* V₂CAs₂ (R-3m), 2D sheet, 2L: HSE06+D3(BJ) near-Fermi-level density of states (DOS, window half-width ≈ 0.2 eV) 0.368 states/eV per atom
* TiMo3Ga2C2 (P3m1), Mn substituting for Mo (site 2 of 3), 1 in 12: PBEsol near-Fermi-level density of states (DOS, window half-width ≈ 0.4 eV) 0.488 states/eV per atom, spin polarization near the Fermi level -1.69 %, net spin magnetization integrated over the cell 2.803 μ_B, max. atomic spin moment m_s 2.236 μ_B